Calculated properties

Compound, Symmetry, Theory, Result, experiment
Dion–Jacobson RbSr2Ta3O10, -, "a calculation of effective masses (r2SCAN on HSE06's structure, without spin-orbit coupling)", average hole effective mass 3.62 mₑ; conduction-band density of states effective mass 0.87 mₑ; m*e along the lightest axis 0.30 mₑ; CB to CB+1 separation ΔE at the CBM k-point 0.64 eV; valence-band DOS effective mass 8.40 mₑ; minimum eigenvalue of the hole effective-mass tensor 2.47 mₑ, -
tetragonal BaCu2S2, -, "r2SCAN+rVV10, without spin-orbit coupling, averaged at 300 K", average hole effective mass 1.41 mₑ, -
trigonal CuI (copper monoiodide), "P3m1, trigonal", "r2SCAN+D4, averaged at 300 K", average hole effective mass 2.47 mₑ, "CuI (γ, F-43m): hole mass = 1.4 m_e"
NaSbO3, R-3c, "r2SCAN, averaged at 300 K", average hole effective mass 2.85 mₑ, -
rhombohedral Pb3V2O8 (lead(II) orthovanadate), "R-3m, rhombohedral", "r2SCAN, averaged at 300 K", average hole effective mass 1.96 mₑ, -
trigonal LiAlP2Se6, "P312, trigonal", "r2SCAN, averaged at 300 K", average hole effective mass 1.35 mₑ, -
alpha-mercury(I) molybdate, -, "r2SCAN+D4, averaged at 300 K", average hole effective mass 0.68 mₑ, -
ZnSb2O6, P-31m, "r2SCAN, averaged at 300 K", average hole effective mass 3.35 mₑ, -
LiGaSi2N4, Pc, "r2SCAN, averaged at 300 K", average hole effective mass 2.10 mₑ, -
orthorhombic RbKP3, "Fmmm, orthorhombic", "r2SCAN, averaged at 300 K", average hole effective mass 0.796 mₑ, -
orthorhombic TlAgS, "Pnma, orthorhombic", "a calculation of effective masses (r2SCAN on HSE06+D3's structure, without spin-orbit coupling)", average hole effective mass 0.68 mₑ; conduction-band density of states effective mass 0.60 mₑ; m*e along the lightest axis 0.22 mₑ; electron effective mass in the heaviest direction 0.53 mₑ; CB to CB+1 separation ΔE at the CBM k-point 0.74 eV; valence-band DOS effective mass 1.32 mₑ, -
caesium silver antimony iodide double perovskite, -, "r2SCAN+rVV10, averaged at 300 K", average hole effective mass 0.32 mₑ, -
orthorhombic Zn2VN3, "Cmc2_1, orthorhombic", "r2SCAN, averaged at 300 K", average hole effective mass 1.22 mₑ, -
Li3BiS3, Pmn21, "r2SCAN+rVV10, averaged at 300 K", average hole effective mass 0.47 mₑ, -
monoclinic CuTe2Cl, "P2_1/c, monoclinic", "r2SCAN+rVV10, averaged at 300 K", average hole effective mass 1.35 mₑ, -
CaSnN2, R-3m, "a calculation of effective masses (r2SCAN on HSE06's structure, without spin-orbit coupling)", average hole effective mass 0.78 mₑ; conduction-band density of states effective mass 0.21 mₑ; m*e along the lightest axis 0.21 mₑ; electron effective mass in the heaviest direction 0.23 mₑ; CB to CB+1 separation ΔE at the CBM k-point 2.30 eV; valence-band DOS effective mass 4.04 mₑ, -
SrCu2GeSe4, Ama2, "r2SCAN+rVV10, averaged at 300 K", average hole effective mass 1.03 mₑ, -
triclinic Cd2B2O5 (cadmium pyroborate), "P-1, triclinic", "r2SCAN, averaged at 300 K", average hole effective mass 5.01 mₑ, -
monoclinic GaAlS3, "Cc, monoclinic", "r2SCAN+rVV10, averaged at 300 K", average hole effective mass 1.64 mₑ, -
MgIn2Se4, R-3m, "a calculation of effective masses (r2SCAN on HSE06+D3's structure, without spin-orbit coupling)", average hole effective mass 2.40 mₑ; conduction-band density of states effective mass 0.14 mₑ; m*e along the lightest axis 0.14 mₑ; electron effective mass in the heaviest direction 0.16 mₑ; CB to CB+1 separation ΔE at the CBM k-point 1.27 eV; valence-band DOS effective mass 7.66 mₑ, -
trigonal MgIn2Te3I2, "P3m1, trigonal", "r2SCAN+rVV10, averaged at 300 K", average hole effective mass 0.61 mₑ, -
defect chalcopyrite CdAl2Te4, "I-4, tetragonal", "r2SCAN+rVV10, averaged at 300 K", average hole effective mass 0.81 mₑ, -
brannerite-type CdV2O6, C2/m, "r2SCAN, averaged at 300 K", average hole effective mass 1.31 mₑ, -
monoclinic CuGeSiP3, "Cc, monoclinic", "r2SCAN+rVV10, averaged at 300 K", average hole effective mass 0.34 mₑ, -